DFT results

formula  space group  case  theory  result
In₅SnSb₃Te  P1, No. 1  interstitial S atom  the study of a defect (r2SCAN+rVV10, against HSE06's band edges)  defect's formation energy in mid-gap, under the growth that favours it 1.89 eV; interstitial's formation energy in mid-gap, from its element 0.43 eV
Mg2Si2As3P  C2  Ga on Si's site  the study of a defect (r2SCAN, against HSE06's band edges)  defect's formation energy in mid-gap, under the growth that favours it 0.55 eV; defect's formation energy in mid-gap on its cheapest site, under the growth that favours it 0.55 eV
NaDySe₂  R3̄m, No. 166  As on the Se site  the study of a defect (r2SCAN+rVV10, against HSE06's band edges, with one trapped carrier's self-interaction removed)  defect's formation energy in mid-gap, under the growth that favours it 0.86 eV
diamond-cubic Ge  -  interstitial Cu atom  the study of a defect (r2SCAN, against HSE06's band edges)  defect's formation energy in mid-gap, under the growth that favours it 2.01 eV; interstitial's formation energy in mid-gap, from its element 2.01 eV
Ag2GeS3  Cmc21  Ga on Ge's site  the study of a defect (r2SCAN, against HSE06's band edges)  defect's formation energy in mid-gap, under the growth that favours it 0.33 eV
Cd2ZnS3  Imm2  Sb on S's site  the study of a defect (r2SCAN, against HSE06's band edges, with one trapped carrier's self-interaction removed)  defect's formation energy in mid-gap, under the growth that favours it 1.48 eV
ordered RuSe₀.₅S₁.₅  P2₁, No. 4  Bi on the Ru site  the study of a defect (r2SCAN, against HSE06's band edges)  defect's formation energy in mid-gap, under the growth that favours it 2.61 eV; defect's formation energy in mid-gap on its cheapest site, under the growth that favours it 2.61 eV
Bi₂Ge₃O₉  P6₃/m, No. 176  Zn on the Bi site  the study of a defect (r2SCAN, against HSE06's band edges, with one trapped carrier's self-interaction removed)  defect's formation energy in mid-gap, under the growth that favours it 1.64 eV
Zn₂SnSiN₄  Pmn2₁, No. 31  Fe on the Sn site  the study of a defect (r2SCAN, against HSE06's band edges)  defect's formation energy in mid-gap, under the growth that favours it 1.24 eV
ZrSnO₄  Cmmm, No. 65  interstitial Zn atom  the study of a defect (r2SCAN, against HSE06's band edges)  defect's formation energy in mid-gap, under the growth that favours it -0.11 eV; interstitial's formation energy in mid-gap, from its element -0.58 eV
Sc2Ge2O7  Fd-3m  interstitial H  the study of a defect (r2SCAN, against HSE06's band edges)  defect's formation energy in mid-gap, under the growth that favours it 1.41 eV
MgZnSn₂As₄  I4̄, No. 82  interstitial Na atom  the study of a defect (r2SCAN+rVV10, against HSE06's band edges)  defect's formation energy in mid-gap, under the growth that favours it 0.96 eV; interstitial's formation energy in mid-gap, from its element -0.10 eV
YBiO3  R3c  interstitial Sc  the study of a defect (r2SCAN, against HSE06's band edges)  defect's formation energy in mid-gap, under the growth that favours it 3.79 eV; interstitial's formation energy in mid-gap, from its element -2.59 eV
Sn₃GeO₅  P2₁, No. 4  interstitial N atom  the study of a defect (r2SCAN, against HSE06's band edges)  defect's formation energy in mid-gap, under the growth that favours it 2.43 eV; interstitial's formation energy in mid-gap, from its element 1.40 eV
La3SnO6  R-3  In on Sn's site  the study of a defect (r2SCAN, against HSE06's band edges)  defect's formation energy in mid-gap, under the growth that favours it -0.93 eV
Zn₂GaPN₄  I4̄, No. 82  Sn on the P site  the study of a defect (r2SCAN, against HSE06's band edges)  defect's formation energy in mid-gap, under the growth that favours it 3.89 eV; defect's formation energy in mid-gap on its cheapest site, under the growth that favours it 3.89 eV